When CdZn5S6 [Cm] is calculated with HSE06 hybrid DFT, the calculated widest band gap in the vicinity of the Fermi level is 2.999 eV and the calculated electronic gap between occupied and empty levels is 2.999 eV. When N substituting for S (site 5 of 7) in rhombohedral Cd2Zn5S7 [R3m] (substitution level 1/21) is calculated with HSE06 hybrid DFT, the calculated widest band gap in the vicinity of the Fermi level is 2.395 eV and the calculated electronic gap between occupied and empty levels is 0.000 eV.